We ran PBEsol ΔSCF on r2SCAN+rVV10 geometries on a surface Ti atom (bonded to 5 O, and to Cl of the adsorbate; 0.7 Å below the adsorbate-free surface's top heavy atom; one of 2 alike) beside intact adsorbed AlCl3 on TiO2(101) (anatase, clean surface) (surface coverage 0.86 nm⁻²) (remark: its lab check passed, but had no case like this; its calibration, in a metal, may not carry over; less sure for a transition metal in a compound) and found that its Ti 2p3/2 core ionization energy (relative to the vacuum level of the surface with no adsorbate, calibrated using one experimental peak) is 462.92 eV.

We ran r2SCAN ΔSCF on r2SCAN+rVV10 geometries on a surface Ti atom (bonded to H and 5 N; 0.1 Å below the adsorbate-free surface's top heavy atom; one of 3 alike) beside the adsorbed product of the step SiH3* → SiH2* + H* (earlier: SiH3(NiPr2) dissociates at its bond to NiPr2) on clean TiN(100) surface (surface coverage 0.86 nm⁻²) (remark: its lab check passed, but had no case like this; its calibration, in a metal, may not carry over; the product may have lower forms) and found that its Ti 2p3/2 core-level binding energy (CLBE, Fermi-level reference, aligned to one measured peak) is 454.80 eV.